{"compound": "CoP2W (11-20)", "space_group": "P63/mmc", "system": "4.9 Å film", "method": "r²SCAN", "average nearest-neighbor distance ⟨d_NN⟩ [Å]": 2.228, "distance between the top and bottom atomic planes of the slab [Å]": 3.537, "separation of the closest pair of atoms [Å]": 2.111}
{"compound": "Ge3LaOs (100)", "space_group": "I4mm", "system": "4.4 Å film", "method": "r²SCAN", "average nearest-neighbor distance ⟨d_NN⟩ [Å]": 2.583, "distance between the top and bottom atomic planes of the slab [Å]": 2.592, "separation of the closest pair of atoms [Å]": 2.434}
{"compound": "Pt2RhRu5 (11-20)", "space_group": "P3m1", "system": "4.1 Å film", "method": "r²SCAN", "average nearest-neighbor distance ⟨d_NN⟩ [Å]": 2.464, "distance between the top and bottom atomic planes of the slab [Å]": 2.796, "separation of the closest pair of atoms [Å]": 2.369}
{"compound": "CrTa8 (110)", "space_group": "I4/mmm", "system": "6.9 Å film", "method": "r²SCAN", "average nearest-neighbor distance ⟨d_NN⟩ [Å]": 2.730, "distance between the top and bottom atomic planes of the slab [Å]": 4.536, "separation of the closest pair of atoms [Å]": 2.623}
{"compound": "InPt3Rh (001)", "space_group": "Cmcm", "system": "7.9 Å film", "method": "r²SCAN", "average nearest-neighbor distance ⟨d_NN⟩ [Å]": 2.734, "distance between the top and bottom atomic planes of the slab [Å]": 6.404, "separation of the closest pair of atoms [Å]": 2.702}
{"compound": "Al6NiRu3 (010)", "space_group": "Amm2", "system": "4.3 Å film", "method": "r²SCAN", "average nearest-neighbor distance ⟨d_NN⟩ [Å]": 2.495, "distance between the top and bottom atomic planes of the slab [Å]": 2.437, "separation of the closest pair of atoms [Å]": 2.445}
{"compound": "Ag3Te2 (001)", "space_group": "P-421m", "system": "10.2 Å film", "method": "r²SCAN", "average nearest-neighbor distance ⟨d_NN⟩ [Å]": 2.794, "distance between the top and bottom atomic planes of the slab [Å]": 8.263, "separation of the closest pair of atoms [Å]": 2.749}
{"compound": "BaMgO5Y2 (100)", "space_group": "Immm", "system": "7.5 Å film", "method": "HSE06", "average nearest-neighbor distance ⟨d_NN⟩ [Å]": 2.179, "distance between the top and bottom atomic planes of the slab [Å]": 6.169, "separation of the closest pair of atoms [Å]": 1.919}